DFT results

When GdTaO4 [P2/c] is calculated with r2SCAN, the nearest neighbours (Ta–O) is 1.87 Å and the nearest neighbours (Gd–O) is 2.32 Å.
When NbS3-HP is calculated with r2SCAN+rVV10, the nearest neighbours (S–S) is 2.06 Å and the nearest neighbours (Nb–S) is 2.47 Å.
When 4H-NbSe2 is calculated with r2SCAN+rVV10, the nearest neighbours (Nb–Se) is 2.60 Å.
When Sc5SiS4 [I4/m] is calculated with r2SCAN, the nearest neighbours (Sc–Si) is 2.60 Å and the nearest neighbours (Sc–S) is 2.62 Å.
When Tl4SnS3 [P4/ncc] is calculated with r2SCAN+rVV10, the nearest neighbours (Sn–S) is 2.51 Å and the nearest neighbours (Tl–S) is 2.87 Å.
We ran r2SCAN on Ca3Gd4O9 [R3] and found that its nearest neighbours (Gd–O) is 2.21 Å and its nearest neighbours (Ca–O) is 2.27 Å.
When PtAlTe4 [C2/m] is calculated with r2SCAN+rVV10, the nearest neighbours (Pt–Te) is 2.70 Å and the nearest neighbours (Al–Te) is 2.76 Å.
When Mg6SeS5 [C2/m] is calculated with r2SCAN, the nearest neighbours (Mg–S) is 2.57 Å and the nearest neighbours (Mg–Se) is 2.68 Å.
We ran r2SCAN on defect chalcopyrite CoGa2S4 and found that its nearest neighbours (Ga–S) is 2.28 Å and its nearest neighbours (Co–S) is 2.29 Å.
When YAlSe3 [Cmc21] is calculated with r2SCAN+rVV10, the nearest neighbours (Al–Se) is 2.34 Å and the nearest neighbours (Y–Se) is 2.78 Å.
When CuCo3(PO4)4 [Pm] is calculated with r2SCAN, the nearest neighbours (P–O) is 1.50 Å, the nearest neighbours (Cu–O) is 1.81 Å and the nearest neighbours (Co–O) is 1.84 Å.
When BaRhGa [P4/nmm] is calculated with r2SCAN+rVV10, the nearest neighbours (Rh–Ga) is 2.51 Å and the nearest neighbours (Ba–Rh) is 3.29 Å.
When P2Se [P21/m] is calculated with r2SCAN+rVV10, the nearest neighbours (P–P) is 2.25 Å and the nearest neighbours (P–Se) is 2.32 Å.
We ran r2SCAN+rVV10 on ZrMo2O8 [P-3m1] and found that its nearest neighbours (Mo–O) is 1.70 Å and its nearest neighbours (Zr–O) is 2.08 Å.
When pyrochlore Y2V2O7 is calculated with r2SCAN+U, the nearest neighbours (V–O) is 1.94 Å and the nearest neighbours (Y–O) is 2.17 Å.
We ran r2SCAN on Ti6PdSb [Pm-3] and found that its nearest neighbours (Ti–Ti) is 2.47 Å, its nearest neighbours (Ti–Pd) is 2.84 Å and its nearest neighbours (Ti–Sb) is 2.88 Å.
When Ba3FeO5 [Pnma] is calculated with r2SCAN+U, the nearest neighbours (Fe–O) is 1.77 Å and the nearest neighbours (Ba–O) is 2.57 Å.
When ordered Mg0.5Cd0.5Te [P-4m2] is calculated with r2SCAN+rVV10, the nearest neighbours (Mg–Te) is 2.78 Å and the nearest neighbours (Cd–Te) is 2.83 Å.
We ran r2SCAN on BaPtAs2 [Cmcm] and found that its nearest neighbours (Pt–As) is 2.55 Å and its nearest neighbours (Ba–As) is 3.41 Å.
We ran r2SCAN+rVV10 on SiP [C2/m] and found that its nearest neighbours (Si–P) is 2.26 Å.
We ran r2SCAN+rVV10 on InSe2 [C2/m] and found that its nearest neighbours (Se–Se) is 2.36 Å and its nearest neighbours (In–Se) is 2.65 Å.
When AgHg2AlSe4 [I-42m] is calculated with r2SCAN+rVV10, the nearest neighbours (Al–Se) is 2.40 Å, the nearest neighbours (Ag–Se) is 2.64 Å and the nearest neighbours (Hg–Se) is 2.66 Å.
We ran r2SCAN on Ca4GeN4 [P21/c] and found that its nearest neighbours (Ge–N) is 1.88 Å and its nearest neighbours (Ca–N) is 2.33 Å.
When Dy2CuB8O16 [P21/c] is calculated with r2SCAN, the nearest neighbours (B–O) is 1.34 Å, the nearest neighbours (Cu–O) is 1.95 Å and the nearest neighbours (Dy–O) is 2.28 Å.
We ran r2SCAN on Zr6O2N [Pnnm] and found that its nearest neighbours (Zr–N) is 2.27 Å and its nearest neighbours (Zr–O) is 2.29 Å.
When Sn4Te5 [P-3m1] is calculated with r2SCAN+rVV10, the nearest neighbours (Sn–Te) is 2.96 Å.
We ran r2SCAN on Pd2Ag5Al [Pbam] and found that its nearest neighbours (Pd–Al) is 2.57 Å and its nearest neighbours (Ag–Ag) is 2.77 Å.
We ran r2SCAN on La2Fe2O7 [Fd-3m] and found that its nearest neighbours (Fe–O) is 1.97 Å and its nearest neighbours (La–O) is 2.24 Å.
We ran r2SCAN on MgNb2O6 [P42/mnm] and found that its nearest neighbours (Nb–O) is 1.98 Å and its nearest neighbours (Mg–O) is 2.08 Å.
When HfV2O6 [C2/m] is calculated with r2SCAN+U, the nearest neighbours (V–O) is 1.68 Å and the nearest neighbours (Hf–O) is 2.07 Å.
We ran r2SCAN+rVV10 on GaAsS4 [P21/c] and found that its nearest neighbours (As–S) is 2.18 Å and its nearest neighbours (Ga–S) is 2.28 Å.
We ran r2SCAN on Sr2WO5 [Pnma] and found that its nearest neighbours (W–O) is 1.83 Å and its nearest neighbours (Sr–O) is 2.45 Å.